Simulation summary

formula, space group, method, result
cerium iridium silicide Ce2Ir3Si5, Ibam, r2SCAN meta-GGA, second-order elastic constant C44 102 GPa; second-order elastic constant C55 76.2 GPa; second-order elastic constant C66 108 GPa
CH3CoNa3O7P2, P2_1/m, r2SCAN+rVV10, second-order elastic constant C44 29.7 GPa; second-order elastic constant C55 19.7 GPa; second-order elastic constant C66 26.8 GPa; second-order elastic constant C15 1.4 GPa; second-order elastic constant C25 1.9 GPa; second-order elastic constant C35 10.2 GPa
NbPdB, Cmcm, r2SCAN meta-GGA, second-order elastic constant C11 329 GPa; second-order elastic constant C12 197 GPa; second-order elastic constant C13 211 GPa; second-order elastic constant C22 314 GPa; second-order elastic constant C23 177 GPa; second-order elastic constant C33 366 GPa
CaLa2TiO6, P21/c, r2SCAN meta-GGA, second-order elastic constant C46 7.8 GPa
Cu2HgGeTe3S, Cm, r2SCAN+rVV10, second-order elastic constant C44 32.2 GPa; second-order elastic constant C55 31.3 GPa; second-order elastic constant C66 15.5 GPa; second-order elastic constant C15 -2.2 GPa; second-order elastic constant C25 0.5 GPa; second-order elastic constant C35 -2.3 GPa
Cu2NbV3(PO4)6, P1, r2SCAN+U, second-order elastic constant C24 10.8 GPa; second-order elastic constant C25 -0.5 GPa; second-order elastic constant C26 3.5 GPa; second-order elastic constant C34 7.7 GPa; second-order elastic constant C35 10.9 GPa; second-order elastic constant C36 3.6 GPa
hafnium zirconium nitride Hf4Zr3N8, C2/m, r2SCAN meta-GGA, second-order elastic constant C11 509 GPa; second-order elastic constant C12 110 GPa; second-order elastic constant C13 111 GPa; second-order elastic constant C22 507 GPa; second-order elastic constant C23 111 GPa; second-order elastic constant C33 506 GPa
MoCrAl, I4mm, r2SCAN meta-GGA, second-order elastic constant C11 292 GPa; second-order elastic constant C12 90.2 GPa; second-order elastic constant C13 102 GPa; second-order elastic constant C33 256 GPa; second-order elastic constant C44 114 GPa; second-order elastic constant C66 132 GPa